First-principles data

Calculations on a free-standing (110) film of 4 cation layers cut from rutile (P42/mnm) TiO2 (2×1 cell, with 1 × (O replaced by 2 Cl) on each face per 38 Å² cell) with r2SCAN+rVV10 (remark: not checked against measurements) yield an effective coordination number (ECN) in cation layer 1 from the surface, top and bottom averaged of 5.3 and an effective coordination number (ECN) in cation layer 2 from the surface, top and bottom averaged of 5.8.

Calculations on a free-standing (010) film of 6 cation layers cut from monoclinic (P21/c) Hf0.5Zr0.5O2 (Hf and Zr in alternate planes, with 2 × (O replaced by 2 F) on each face per 27 Å² cell) with r2SCAN+rVV10 (remark: not checked against measurements) yield an effective co-ordination number of cation layer 1, counting inwards from the face whose vacuum level is higher of 6.5, an effective co-ordination number of cation layer 2, counting inwards from the face whose vacuum level is higher of 6.7, an effective co-ordination number of cation layer 3, counting inwards from the face whose vacuum level is higher of 6.7, an effective co-ordination number of cation layer 4, counting inwards from the face whose vacuum level is higher of 6.7, an effective co-ordination number of cation layer 5, counting inwards from the face whose vacuum level is higher of 6.7 and an effective co-ordination number of cation layer 6, counting inwards from the face whose vacuum level is higher of 6.8.

Calculations on a free-standing (100) film of 6 cation layers cut from α-PbO2-type (Pbcn) GeO2 (indexed on a 4.3 × 5.3 × 4.8 Å cell, with 3 H2O taken up on each face per 25 Å² cell) with r2SCAN+rVV10 (remark: not checked against measurements; some molecules are loosely bound and turn easily; sensitive to the arrangement of H) yield an effective co-ordination number of cation layer 1, counting inwards from the face whose vacuum level is higher of 5.9, an effective co-ordination number of cation layer 2, counting inwards from the face whose vacuum level is higher of 5.9, an effective co-ordination number of cation layer 3, counting inwards from the face whose vacuum level is higher of 6.0, an effective co-ordination number of cation layer 4, counting inwards from the face whose vacuum level is higher of 6.0, an effective co-ordination number of cation layer 5, counting inwards from the face whose vacuum level is higher of 5.9 and an effective co-ordination number of cation layer 6, counting inwards from the face whose vacuum level is higher of 5.9.

With r2SCAN+rVV10, we obtain for a free-standing (100) film of 6 cation layers cut from cubic (fluorite, Fm-3m) CeO2 (with 3 HF taken up on each face per 29 Å² cell) (remark: not checked against measurements) an effective coordination number (ECN) in cation layer 1 from the surface, top and bottom averaged of 7.9, an effective coordination number (ECN) in cation layer 2 from the surface, top and bottom averaged of 8.0 and an effective coordination number (ECN) in cation layer 3 from the surface, top and bottom averaged of 8.0.